First-principles data

crystal, theory, remark, result
amorphous Sb53Te47, r2SCAN with HSE06's shift, "a learned potential made the glass; this method failed a lab check: Tauc gap, between like materials", calculated Tauc optical gap 0.445 eV
amorphous Si50Al33Y17 oxynitride with 30% N, r2SCAN with HSE06's shift, a learned potential made the glass, calculated Tauc optical gap 5.07 eV; refractive index n at λ = 633 nm 1.796
a-La0.5Sc0.5O1.5, r2SCAN with HSE06's shift, a learned potential made the glass, calculated Tauc optical gap 5.21 eV; refractive index n at λ = 633 nm 2.097
a-Al0.45Si0.3Y0.25OxNy (N/(N+O) = 0.12), r2SCAN with HSE06's shift, a learned potential made the glass, calculated Tauc optical gap 5.30 eV; refractive index n at λ = 633 nm 1.766
amorphous Si93B7 oxide, r2SCAN with HSE06's shift, a learned potential made the glass, calculated Tauc optical gap 8.23 eV; refractive index n at λ = 633 nm 1.457
"a-SiO2-TiO2-SrO (25 mol% TiO2 and 9 mol% SrO, balance SiO2)", r2SCAN with HSE06's shift, a learned potential made the glass, calculated Tauc optical gap 4.79 eV; refractive index n at λ = 633 nm 1.675
amorphous Ge29Si21Te42Se8, r2SCAN with HSE06's shift, "a learned potential made the glass; this method failed a lab check: Tauc gap, between like materials", calculated Tauc optical gap 0.831 eV
amorphous Si95B5 oxide, r2SCAN with HSE06's shift, a learned potential made the glass, calculated Tauc optical gap 8.22 eV; refractive index n at λ = 633 nm 1.462
"a-SiO2-K2O-Na2O (17.3 mol% K2O and 16 mol% Na2O, balance SiO2)", r2SCAN with HSE06's shift, a learned potential made the glass, calculated Tauc optical gap 5.23 eV; refractive index n at λ = 633 nm 1.495
amorphous Si44Al36Y20 oxynitride with 20% N, r2SCAN with HSE06's shift, a learned potential made the glass, calculated Tauc optical gap 5.15 eV; refractive index n at λ = 633 nm 1.773
a-Ge26Se45Si29, r2SCAN with HSE06's shift, "a learned potential made the glass; this method failed a lab check: Tauc gap, between like materials", calculated Tauc optical gap 1.20 eV
"a-Ta2O5-TiO2-TeO2 (33.3 mol% Ta2O5 and 26.7 mol% TeO2, balance TiO2)", r2SCAN with HSE06's shift, a learned potential made the glass, calculated Tauc optical gap 4.26 eV; refractive index n at λ = 633 nm 2.155
"a-ZrO2-Nb2O5-La2O3 (20 mol% Nb2O5 and 13.3 mol% La2O3, balance ZrO2)", r2SCAN with HSE06's shift, a learned potential made the glass, calculated Tauc optical gap 4.70 eV; refractive index n at λ = 633 nm 2.163
a-Ge43Se57, r2SCAN with HSE06's shift, "a learned potential made the glass; this method failed a lab check: Tauc gap, between like materials", calculated Tauc optical gap 1.20 eV
a-Ti0.9Zn0.1O1.9, r2SCAN with HSE06's shift, a learned potential made the glass, calculated Tauc optical gap 4.06 eV; refractive index n at λ = 633 nm 2.418
a-SiOxNy (N/(N+O) = 0.88), r2SCAN with HSE06's shift, a learned potential made the glass, calculated Tauc optical gap 4.72 eV; refractive index n at λ = 633 nm 1.969
amorphous Zr50Bi25Nb25 oxide, r2SCAN with HSE06's shift, a learned potential made the glass, calculated Tauc optical gap 4.03 eV; refractive index n at λ = 633 nm 2.239
a-SiOxNy (N/(N+O) = 0.54), r2SCAN with HSE06's shift, a learned potential made the glass, calculated Tauc optical gap 4.85 eV; refractive index n at λ = 633 nm 1.818
amorphous Si55Al30B15 oxynitride with 47% N, r2SCAN with HSE06's shift, a learned potential made the glass, calculated Tauc optical gap 5.19 eV; refractive index n at λ = 633 nm 1.768
amorphous Zr61Nb39 oxide, r2SCAN with HSE06's shift, a learned potential made the glass, calculated Tauc optical gap 4.42 eV; refractive index n at λ = 633 nm 2.226
"a-SiO2-B2O3-P2O5 (21.7 mol% B2O3 and 9.9 mol% P2O5, balance SiO2)", r2SCAN with HSE06's shift, a learned potential made the glass, calculated Tauc optical gap 7.94 eV; refractive index n at λ = 633 nm 1.480
a-SiOxNy (N/(N+O) = 0.16), r2SCAN with HSE06's shift, a learned potential made the glass, calculated Tauc optical gap 5.88 eV; refractive index n at λ = 633 nm 1.549
a-As33Ge30Te37, r2SCAN with HSE06's shift, "a learned potential made the glass; this method failed a lab check: Tauc gap, between like materials", calculated Tauc optical gap 0.575 eV
"a-HfO2-Lu2O3 (28.2 mol% Lu2O3, balance HfO2)", r2SCAN with HSE06's shift, a learned potential made the glass, calculated Tauc optical gap 5.42 eV; refractive index n at λ = 633 nm 2.058
"a-ZrO2-TiO2-Bi2O3 (37.8 mol% TiO2 and 8.1 mol% Bi2O3, balance ZrO2)", r2SCAN with HSE06's shift, a learned potential made the glass, calculated Tauc optical gap 4.13 eV; refractive index n at λ = 633 nm 2.279
amorphous Nb69Ti31 oxide, r2SCAN with HSE06's shift, a learned potential made the glass, calculated Tauc optical gap 4.12 eV; refractive index n at λ = 633 nm 2.241
"a-Ta2O5-La2O3-Nb2O5-TiO2 (27.5 mol% La2O3, 16.5 mol% TiO2 and 10.1 mol% Nb2O5, balance Ta2O5)", r2SCAN with HSE06's shift, a learned potential made the glass, calculated Tauc optical gap 4.63 eV; refractive index n at λ = 633 nm 2.096
"a-ZrO2-Bi2O3-Al2O3 (30.9 mol% Bi2O3 and 3.4 mol% Al2O3, balance ZrO2)", r2SCAN with HSE06's shift, a learned potential made the glass, calculated Tauc optical gap 3.77 eV; refractive index n at λ = 633 nm 2.295
a-Ge19Se45Te36, r2SCAN with HSE06's shift, "a learned potential made the glass; this method failed a lab check: Tauc gap, between like materials", calculated Tauc optical gap 1.04 eV
a-Hf0.7Si0.3OxNy (N/(N+O) = 0.5), r2SCAN with HSE06's shift, a learned potential made the glass, calculated Tauc optical gap 3.44 eV; refractive index n at λ = 633 nm 2.285
amorphous P14Ge5Te45S36, r2SCAN with HSE06's shift, "a learned potential made the glass; this method failed a lab check: Tauc gap, between like materials", calculated Tauc optical gap 0.873 eV
a-P15S72Se13, r2SCAN with HSE06's shift, "a learned potential made the glass; this method failed a lab check: Tauc gap, between like materials", calculated Tauc optical gap 2.20 eV